Compound, System, Method, Remark, ²⁷Al nuclear quadrupole coupling constant (NQCC) [MHz], Voronoi spin population of the atom [electrons]
sapphire (Al2O3), "aluminum-site vacancy, charge 0, spin 3/2, about C3 symmetry, nucleus: Al with 6 O at 1.86 to 1.97 Å, 3.0 Å from the atom with the most spin, mean of 3 alike", PBEsol on HSE06 geometries, the ground state is unsure, 1.31, -0.001